Simulation summary

[PBE0-D3(BJ)//ωB97X-D3(BJ)] gaseous SnMe3F, name: fluorotrimethyltin (remark: not checked against measurements; the ion is at best metastable): vertical detachment energy of the anion = 1.50 eV
[ωB97M-V//r2SCAN+rVV10] H-terminated GaN(0001), reaction InCH3(g) + H* → InH(CH3)* (insertion in a surface bond) at a surface Ga atom, 0.75 ML H coverage, 1.05 nm² surface cell (remark: not checked against measurements; other bonds change too): energy barrier of the reverse step = 1.78 eV
[LAK on r2SCAN geometries] amorphous multicomponent oxide with In, Ga and Zn cations in a mole ratio of 2:1:1, O atom (neighbours Ga at 1.84 Å (which has 4 O), Zn at 2.00 Å (4 O), In at 2.27 Å (5 O), In at 2.29 Å (5 O); 2.46 Å from the defect) at an O vacancy (charge +1; the missing O was bonded to 3 In and 1 Ga; nearest metals In at 1.9 Å, In at 2.0 Å, Ga at 2.4 Å, In at 2.8 Å and Zn at 3.3 Å) (remark: a learned potential made the glass; it may ionize in a larger cell; this form is never the stable one in HSE06): local s spin magnetization inside the PAW sphere = 0.007 electrons, p spin population ρp inside the atom's PAW sphere = 0.040 electrons
[r2SCAN+rVV10] charge-compensated Al/Ce co-doped polar orthorhombic Hf₀.₅Zr₀.₅O₂ (Pca2_1) with Al on 6.25% and Ce on 3.12% of cation sites and vacancies on 1.56% of O sites, no applied stress, one SQS realization with cell contents Zr₁₅Hf₁₄Al₂CeO₆₃ (remark: not checked against measurements): cell length a = 5.248 Å, b-axis lattice parameter = 5.033 Å, c = 5.050 Å
[PBE0-D3(BJ)/SMD//B3LYP-D4] the aqueous cleavage of the Si-N bond of Si(OH)3-NH2 (a cluster model of silicon nitride) by F⁻, 3 further explicit waters, etchant at 1 mol/L, associative path (remark: this method missed its lab check): free energy of adduct intermediate IM3 with respect to the isolated reactants at 25 °C = 9.7 kJ mol⁻¹, Gibbs free energy of the fourth transition state (Si-N bond cleavage) relative to the separated reactants at 25 °C = 19.0 kJ mol⁻¹, free energy of the product complex with respect to the isolated reactants at 25 °C = -23.9 kJ mol⁻¹
[r2SCAN+rVV10 with HSE06 band edges] h-boron nitride, K interstitial defect, at the chemical-potential limit giving the lowest formation energy, Δμ(K) = 0 eV (elemental reference) (remark: a lower state may be missing; not converged with the cell's size; not checked against measurements): defect formation energy of the +1 charge state for EF at the valence band edge = -0.93 eV, midgap formation energy = 1.83 eV
[r2SCAN-D4/SMD//B3LYP-D4] wet-etch step in which aqueous F⁻ breaks the Ge-Si bond of the SiGe cluster model GeHF₂-SiH₃, associative pathway, 3 additional explicit waters, etchant concentration 1 mol/L (remark: this method missed its lab check; no saddle was found, so a constrained structure stands in for it; in ωB97M-V/SMD it lies below a neighboring minimum, so is no barrier from that side): free energy of the Ge–F bond-forming transition state TS1 relative to the isolated reactants at 25 °C = 31.9 kJ mol⁻¹
[r2SCAN on r2SCAN+rVV10 geometries] amorphous Si3N4 with 4.3 NH2 and 4.3 NH per nm², C atom (bonded to 3 H and C) of intact adsorbed butanal, coverage 0.86 per nm² (remark: one small patch, and a learned potential made the glass; the surface is metastable, as it has a lower form; at best metastable, as a reacted form is lower): Bader effective charge of carbon in the ground state = 0.02 e, final-state Bader charge of C, including the core-hole charge = -1.09 e, number of electrons gained by the adsorbate on core-hole formation from Bader analysis, which overestimates the charge transfer = 0.13
[rev-vdW-DF2] single tantalum solute atom on a substitutional site 2.1 Å below the (110) surface of molybdenum (remark: this method missed its lab check on pure metals): Ta_Mo defect formation energy with chemical potentials from solid Ta and solid Mo = -0.50 eV, energy change on moving the impurity to this site from an equivalent site 4.4 Å below the surface = 0.03 eV
[r2SCAN+rVV10//rev-vdW-DF2] CH₃NHC(ads) → CH₂NHC(ads) + H(ads) on Si-terminated CoSi₂(111) (remark: the same calculation in rev-vdW-DF2 missed its lab check): barrier height from the adsorbed reactant to the transition state = 1.58 eV
[HSE06 on r2SCAN+rVV10 geometries] Pca2₁ HfO₂, film orientation (101), biaxial strain -2%, switching mode uniform, path with polar and spacer layers exchanged: computed bandgap (at the transition state) = 6.39 eV
[rev-vdW-DF2] the reaction NiCp2* → Ni(cyclo[CCHCHCHCH])(Cp)* + H* on Ni-terminated δ-Ni2Si(100) (axes b < a < c): transition-state C–H bond length for the bond being broken = 1.98 Å, magnitude of the TS imaginary frequency with the slab atoms held fixed = 459 cm-1, net Bader charge of the adsorbate at the transition state = -0.20 e, ZPE correction to Ea,fwd = -0.14 eV